RuFeP2 (P21/m) was studied in SCAN+rVV10, where its density of states within about 0.2 eV of the Fermi level equals 0.294 states/eV per atom, its spin polarisation near the Fermi level equals -11.08 % and its largest spin moment on one atom equals 0.606 μB.
1T-tantalum(IV) telluride (P-3m1) was studied in SCAN+rVV10, where its energy of formation equals -0.28 eV/atom.
Within r²SCAN, Rh3Ni3Ag2Al8 (P4/mmm) is found to have an energy of formation of -0.63 eV/atom.
VMn2Si (P4/mmm) (+3% (001) biaxial strain, out-of-plane dimension fixed) was studied in PBEsol+SOC, where its density of states within about 0.2 eV of the Fermi level equals 0.773 states/eV per atom, its largest spin moment on one atom equals 0.639 μB and its largest orbital moment on one atom, in size equals 0.012 μB.
Within r²SCAN, RuGaH6 (R-3) is found to have a density of 4.607 g/cm³, a mean distance to the nearest neighbour of 1.710 Å, a lattice constant a of 4.330 Å and a lattice constant c of 11.78 Å.
Within HSE06, MoSn2S6 (P-31m) is found to have a calculated band gap of 0.00 eV.
Within r2SCAN+rVV10, GeH3BrClF (Pnma) (remark: doubtful: the result may have an error that comes from the set-up or the analysis) is found to have a mean electron mass of 2.52 m_e.
Within LDA, ordered Al0.5Ga0.5Te (Cm) (remark: doubtful) is found to have a mean electron mass of 0.27 m_e.